{"formula": "Ni2Ge3O8", "sg": "C2/m", "case": "(110) surface, 9.8 Å film", "xc": "vdW-DF2", "IP [eV]": 6.40}
{"formula": "Au₈In (100)", "sg": "No. 12", "case": "4.3 Å slab", "xc": "r2SCAN meta-GGA", "WF [eV]": 5.06}
{"formula": "BaIrNiZn", "sg": "No. 160", "case": "gallium dopant on a zinc site (Ga_Zn), 1 of 8 replaced", "xc": "DFT (PBEsol)", "density of states N(E) averaged over approximately EF ± 0.4 eV [states/eV per atom]": 0.678}
{"formula": "VFePtPd", "sg": "No. 119", "case": "neutral missing platinum atom (Va_Pt), 32-site supercell", "xc": "BEEF-vdW", "remark": "doubtful", "density of states N(E) averaged over approximately EF ± 0.4 eV [states/eV per atom]": 0.964, "spin polarization near the Fermi level [%]": -59.95, "total spin magnetic moment of the cell [Bohr magnetons]": 9.701, "maximum spin magnetic moment on a single atom [Bohr magnetons]": 2.769}
{"formula": "baddeleyite-type titania", "sg": "No. 14", "case": "germanium dopant on an oxygen site (Ge_O) (3-fold site), x_Ge = 6.25%", "xc": "HSE06 hybrid DFT", "computed max. energy gap near EF [eV]": 2.028, "computed energy separation between the highest filled and lowest empty states [eV]": 0.517, "total spin magnetic moment of the cell [Bohr magnetons]": 2, "maximum spin magnetic moment on a single atom [Bohr magnetons]": 0.744, "measured": "TiO2 (TiO2(B)): band gap = 3.0 eV (n-type)"}
{"formula": "MoNi₂ (001)", "sg": "No. 139", "case": "5.4 Å slab", "xc": "DFT-LDA", "density of states N(E) averaged over approximately EF ± 0.2 eV [states/eV per atom]": 1.018}
{"formula": "ordered Si₀.₅Sn₀.₅ (100)", "sg": "No. 53", "case": "6.3-Å-thick slab passivated with hydrogen", "xc": "DFT (PBEsol)", "EA [eV]": 3.64}
{"formula": "HfRhSi (100)", "sg": "No. 62", "case": "12.9 Å slab", "xc": "r2SCAN meta-GGA", "density of states N(E) averaged over approximately EF ± 0.2 eV [states/eV per atom]": 0.525}
{"formula": "La₆SbBi₃As₂", "sg": "No. 5", "xc": "r2SCAN meta-GGA", "density of states N(E) averaged over approximately EF ± 0.4 eV [states/eV per atom]": 0.146}
{"formula": "ordered MoVS₂.₅Se₁.₅", "sg": "No. 1", "case": "antimony dopant on a molybdenum site (Sb_Mo) (next to 3 S and 3 Se), 1 of 4 replaced", "xc": "OFR2", "density of states N(E) averaged over approximately EF ± 0.4 eV [states/eV per atom]": 0.535}
{"formula": "Ca₂Pt₃Cu", "sg": "No. 166", "xc": "r2SCAN meta-GGA", "density of states N(E) averaged over approximately EF ± 0.4 eV [states/eV per atom]": 0.470}
{"formula": "CuBiSF₂ (110)", "sg": "No. 63", "case": "3.7 Å slab", "xc": "DFT (PBEsol)", "surface energy [J/m^2]": 0.21}
{"formula": "ordered Sr₀.₅Ca₀.₅Te₂", "sg": "No. 125", "xc": "HSE06 hybrid DFT", "formation energy [eV per atom]": -1.24}
{"formula": "MgRu2Sn2", "sg": "P4/mbm", "case": "(100) surface, 11.2 Å film", "xc": "optB88-vdW", "density of states N(E) averaged over approximately EF ± 0.2 eV [states/eV per atom]": 0.713}
{"formula": "silicon monotelluride", "case": "gallium dopant on a silicon site (Ga_Si) in a sheet, 1 of 18 replaced", "xc": "mTASK", "computed max. energy gap near EF [eV]": 0.846, "computed energy separation between the highest filled and lowest empty states [eV]": 0.000}
{"formula": "Co₃Si (100)", "sg": "No. 59", "case": "7.9 Å slab", "xc": "PET-OMat-S (machine-learned potential)", "surface energy [J/m^2]": 1.88}
{"formula": "Sc3SiSe2", "sg": "Immm", "case": "S substituting for Se, 25% S", "xc": "r²SCAN+D3(BJ)-ATM", "density of states N(E) averaged over approximately EF ± 0.4 eV [states/eV per atom]": 0.326}
{"formula": "chromium thiochloride", "sg": "No. 156", "xc": "rVV10", "lattice parameter along the a axis [Å]": 3.458, "length of lattice vector c [Å]": 5.748, "calculated density [g/cm³]": 3.335, "average nearest-neighbor distance [Å]": 2.399, "average spacing between neighboring layers [Å]": 5.748}
{"formula": "CoNi (001)", "sg": "No. 62", "case": "9.9 Å slab", "xc": "HSE06 hybrid DFT", "magnetic moment [μ_B/atom]": 1.40}
{"formula": "PtOF₂", "sg": "No. 29", "case": "sheet, number of layers: 1", "xc": "rVV10", "cleavage energy Ecl [J/m^2]": 0.35}
{"formula": "TiSn₄S₉Se", "sg": "No. 1", "xc": "rVV10", "computed energy separation between the highest filled and lowest empty states [eV]": 0.085}
{"formula": "Pt₉CuZn₂", "sg": "No. 123", "case": "lithium dopant on a zinc site (Li_Zn), 1 of 8 replaced", "xc": "r2SCAN meta-GGA", "lattice parameter along the a axis [Å]": 3.879, "length of lattice vector c [Å]": 11.65, "mean dopant-site bond length (CN = 12) [Å]": 2.740, "relative change in volume per atom [%]": -0.283}
{"formula": "ordered Hf₀.₅Zr₀.₂₅Ti₀.₂₅Si₂", "sg": "No. 21", "case": "neutral zirconium on the hafnium site (Zr_Hf), 24-atom simulation cell, with respect to the elemental phases", "xc": "PET-OMat-S (machine-learned potential)", "E_form [eV]": -0.21}
{"formula": "HfZrCS", "sg": "No. 186", "case": "neutral missing hafnium atom (V_Hf), 32-site supercell", "xc": "HSE06 hybrid DFT", "density of states N(E) averaged over approximately EF ± 0.4 eV [states/eV per atom]": 0.202}
{"formula": "TaTiWMo₅", "sg": "No. 131", "xc": "HISS", "computed bandgap energy [eV]": 0.00}
{"formula": "Sc₂GaSn₃", "sg": "No. 141", "xc": "DFT (PBEsol)", "bulk elastic modulus [GPa]": 74}
{"formula": "Au5Ga2Ge2", "sg": "C2/m", "xc": "DFT (PBEsol)", "average volume per atom [Å3/atom]": 19.2}
{"formula": "copper aluminum telluride", "sg": "No. 122", "case": "sodium dopant on an aluminum site (Na_Al), 1 of 8 replaced", "xc": "r2SCAN meta-GGA", "substitution energy E_sub [eV]": 0.77}
{"formula": "mercury(II) bromide", "sg": "No. 164", "case": "neutral copper interstitial defect (Cuᵢ), 27-atom supercell, Br-rich conditions", "xc": "r²SCAN+D3(BJ)", "remark": "doubtful", "E_form [eV]": 1.03}
{"formula": "RuPdP", "sg": "No. 216", "xc": "r2SCAN meta-GGA", "lattice parameter along the a axis [Å]": 5.562}
{"formula": "Sr₄Al₂Ge₂BiAs", "sg": "No. 6", "xc": "DFT (PBEsol)", "density of states N(E) averaged over approximately EF ± 0.4 eV [states/eV per atom]": 0.246}
{"formula": "Ba₅Cr₅O₁₄", "sg": "No. 164", "case": "tungsten dopant on a chromium site (W_Cr) (site 3 of 3), 1 of 5 replaced", "xc": "r²SCAN+rVV10", "remark": "not the ground state", "total spin magnetic moment of the cell [Bohr magnetons]": 10, "maximum spin magnetic moment on a single atom [Bohr magnetons]": 2.521}